1. Hf2MoFe (Fm-3m, cubic): hybrid DFT (HSE06) formation energy 0.26 eV per atom